Ti₂Ir₃Al in P4/mmm | r2SCAN meta-GGA | D(E) averaged from about 0.2 eV below to about 0.2 eV above E_F: 0.544 states/eV per atom | modulus of rigidity (Hill average): 113.8 GPa | isotropic Young's modulus in the Voigt–Reuss–Hill (VRH) scheme: 296.0 GPa | elastic stiffness constant C11: 460.6 GPa | elastic stiffness constant C12: 116.2 GPa | elastic stiffness constant C13: 171.3 GPa
ordered Ni₃Sb₀.₅As₀.₅ in Cmmm | DFT (PBEsol) | D(E) averaged from about 0.2 eV below to about 0.2 eV above E_F: 0.847 states/eV per atom | modulus of rigidity (Hill average): 42.45 GPa | isotropic Young's modulus in the Voigt–Reuss–Hill (VRH) scheme: 118.8 GPa | isotropic Poisson ratio (VRH): 0.400 | speed of sound (longitudinal, polycrystalline): 5.127 km s⁻¹ | S-wave velocity of the polycrystalline material: 2.095 km s⁻¹
TiHfAu in P4/nmm | SCAN | D(E) averaged from about 0.2 eV below to about 0.2 eV above E_F: 1.006 states/eV per atom
Pt3Cd in Pm-3m, +1.6% biaxial strain in the (001) plane, other dimensions held | DFT (PBEsol) | D(E) averaged from about 0.2 eV below to about 0.2 eV above E_F: 0.940 states/eV per atom | mean magnitude of the group velocity on the Fermi surface: 4.226 10⁵ m/s | strain energy per atom: 11.43 meV per atom | mean in-plane stress (negative in compression): 6.886 GPa
MoP in Fm3̄m | MS1 | D(E) averaged from about 0.2 eV below to about 0.2 eV above E_F: 1.196 states/eV per atom | mean magnitude of the group velocity on the Fermi surface: 4.016 10⁵ m/s | relative energy E_rel vs. the WC-type polymorph: 753.0 meV per atom
ordered Sr₀.₅Ca₀.₅PtGe₃ in Amm2, cell parameters taken from BaSrPt₂Ge₆ | DFT (PBEsol) | D(E) averaged from about 0.2 eV below to about 0.2 eV above E_F: 0.321 states/eV per atom
Sr2Pt2InSi in P4mm | vdW-DF2 | D(E) averaged from about 0.2 eV below to about 0.2 eV above E_F: 0.791 states/eV per atom
Mo₃Al in Immm | r²SCAN+SOC | D(E) averaged from about 0.2 eV below to about 0.2 eV above E_F: 0.706 states/eV per atom | mean magnitude of the group velocity on the Fermi surface: 3.862 10⁵ m/s
Ta4WMoAg2 in Amm2, on the lattice of Ta4WMoRu2 | HSE12s+SOC | D(E) averaged from about 0.2 eV below to about 0.2 eV above E_F: 0.585 states/eV per atom
Co₄Ni in Immm, ε_biax = +1.2% in the (100) plane | DFT-LDA | D(E) averaged from about 0.2 eV below to about 0.2 eV above E_F: 1.207 states/eV per atom | spin polarization near the Fermi level: -72.30 % | maximum spin magnetic moment on a single atom: 1.613 μB
TbRu₂B₂ in I4/mmm | HSE06 hybrid DFT | D(E) averaged from about 0.2 eV below to about 0.2 eV above E_F: 0.238 states/eV per atom | spin polarization near the Fermi level: 9.98 % | maximum spin magnetic moment on a single atom: 6.050 μB
SrAg in Pm3̄m, cell parameters taken from SrMg | r2SCAN meta-GGA | D(E) averaged from about 0.2 eV below to about 0.2 eV above E_F: 0.903 states/eV per atom | mean magnitude of the group velocity on the Fermi surface: 5.650 10⁵ m/s | direction-averaged Drude plasma frequency: 5.354 eV | mean ρ_0 × λ over crystal directions: 12.34 10⁻¹⁶ Ω m²